Simulation summary

* α-quartz SiO2, rhenium atom occupying a silicon lattice site (Re(Si)), charge +2, spin 1/2, about C2 symmetry, nucleus: O with 1 Si at 1.72 Å and 1 Re at 1.77 Å, 1.77 Å from the atom with the most spin, mean of 2 alike: DFT-HSE06 PAW-sphere p spin population of the atom 0.041 electrons
* wurtzite ZnO [P63mc], Pd on Zn's site, charge +2, spin 1, about C3v symmetry, nucleus: O with 1 Pd at 2.00 Å and 3 Zn at 2.01 to 2.06 Å, 2.0 Å from the atom with the most spin, mean of 3 alike: DFT-HSE06 PAW-sphere p spin population of the atom 0.273 electrons
* α-Al2O3, gallium atom occupying an aluminum lattice site paired with an oxygen interstitial (Ga(Al)–O(i)), charge +1, spin 1/2, about C1 symmetry, nucleus: O with 1 O at 1.32 Å and 1 Al at 1.77 Å, part of the defect and with the most spin: DFT-HSE06 PAW-sphere p spin population of the atom 0.469 electrons
* aluminum nitride AlN, germanium atom occupying an aluminum lattice site paired with a lithium atom occupying an aluminum lattice site (Ge(Al)–Li(Al)), charge 0, spin 1/2, about Cs symmetry, nucleus: Li with 4 N at 1.94 to 2.33 Å, part of the defect, 2.33 Å from the atom with the most spin: DFT-HSE06 PAW-sphere p spin population of the atom 0.002 electrons
* hafnium zirconium oxide HfZrO4 [Pc], sulfur atom occupying an oxygen lattice site (S(O)), polar orthorhombic phase, Hf and Zr in alternate (001) planes, charge +3, spin 1/2, on the O site with 2 Hf and 1 Zr at a mean 2.11 Å, about C1 symmetry, nucleus: O with 2 Hf at 2.01 to 2.14 Å and 2 Zr at 2.23 to 2.33 Å, 4.15 Å from the atom with the most spin: DFT-HSE06 (remark: this charge is never the stable one) PAW-sphere p spin population of the atom 0.014 electrons
* monoclinic HfO2 [P21/c], C on O's site next to Y on Hf's site, charge +2, spin 1/2, on the O site with 3 Hf at a mean 2.08 Å, about C1 symmetry, nucleus: O with 1 C at 1.41 Å and 3 Hf at 2.22 to 2.52 Å, 1.41 Å from the atom with the most spin: DFT-HSE06 PAW-sphere p spin population of the atom 0.055 electrons
* monoclinic ZrO2, carbon atom occupying an oxygen lattice site paired with a gallium atom occupying a zirconium lattice site (C(O)–Ga(Zr)), charge +2, spin 1/2, on the O site with 3 Zr at a mean 2.09 Å, about C1 symmetry, nucleus: O with 1 C at 1.34 Å and 2 Zr at 2.18 to 2.22 Å, 1.34 Å from the atom with the most spin: DFT-HSE06 PAW-sphere p spin population of the atom 0.054 electrons
* gallium nitride GaN, phosphorus atom occupying a nitrogen lattice site paired with a nitrogen interstitial (P(N)–N(i)), charge 0, spin 1/2, about Cs symmetry, nucleus: N with 1 P at 1.61 Å and 3 Ga at 1.89 to 2.18 Å, part of the defect, 1.61 Å from the atom with the most spin: DFT-HSE06 PAW-sphere p spin population of the atom 0.108 electrons
* ZrSiO4 [I41/amd], Y on Zr's site, charge 0, spin 1/2, about C1 symmetry, nucleus: O with 1 Si at 1.64 Å and 2 Zr at 2.16 to 2.28 Å, 2.69 Å from the atom with the most spin: DFT-HSE06 (remark: the defect's images may have set the spin's place) PAW-sphere p spin population of the atom 0.012 electrons
* magnesium oxide MgO, cobalt atom occupying a magnesium lattice site (Co(Mg)), charge -1, spin 1, about Oh symmetry, nucleus: O with 5 Mg at 2.01 to 2.08 Å and 1 Co at 2.21 Å, 2.21 Å from the atom with the most spin, mean of 6 alike: DFT-HSE06 PAW-sphere p spin population of the atom 0.013 electrons
* cubic In2O3, magnesium atom occupying an indium lattice site paired with a zinc atom occupying an indium lattice site (Mg(In)–Zn(In)), charge -1, spin 1/2, on the In site with 6 O at a mean 2.18 Å and the In site with 6 O at a mean 2.19 Å, about C1 symmetry, nucleus: O with 4 In at 2.15 to 2.25 Å, 2.71 Å from the atom with the most spin: DFT-HSE06 (remark: this charge is never the stable one) PAW-sphere p spin population of the atom 0.047 electrons
* rutile GeO2, copper atom occupying a germanium lattice site (Cu(Ge)), charge +1, spin 2, about C2v symmetry, nucleus: O with 2 Ge at 1.86 Å and 1 Cu at 1.94 Å, 1.94 Å from the atom with the most spin, mean of 2 alike: DFT-HSE06 PAW-sphere p spin population of the atom 0.135 electrons